| Crystal | Space group | System | Method | Remark | Surface formation energy [J m-2] |
|---|---|---|---|---|---|
| trigonal YGaN2 | P3m1 | (11-20) surface plane, thickness t = 5.3 Å | TM | doubtful: the cell isn't fully relaxed | 1.12 |
| orthorhombic RuAl2 | Fddd | (001) surface plane, thickness t = 11.0 Å | PET-OMat-S+D3(BJ) (machine-learned potential) | - | 2.19 |
| NaAgN2O4 | Fdd2 | (100) surface, 9.6 Å film | r2SCAN meta-GGA | - | 0.18 |
| triclinic Sc2GeTe4 | P-1 | (001) surface plane, thickness t = 6.4 Å | r2SCAN meta-GGA | - | 0.58 |
| DyAgTe2 | P-421m | (100) surface, 3.5 Å film | PBEsol+SOC | - | 0.54 |
| La3RhAg2In3 | P-62m | (10-10) surface, 19.5 Å film | HSE06 hybrid DFT | doubtful: it includes the strain energy of another functional's geometry | 0.78 |
| orthorhombic CaZn2Sb2 | Amm2 | (010) surface plane, thickness t = 12.9 Å | GGA-PBEsol | - | 0.56 |
| rhombohedral Mg2In3 | R-3m | (10-11) surface plane, thickness t = 11.5 Å | DFT-LDA | doubtful: it includes the strain energy of another functional's geometry | 0.68 |